First-principles data

1. cubic KMgBO₃ (P2₁3): DFT (r2SCAN) volumetric mass density 2.57 g/cm3, energy relative to competing phases 1 meV per atom, atomisation energy per atom 5.51 eV per atom [measured: density 2.543 g/cm³ (powder, X-ray density, X-ray diffraction)]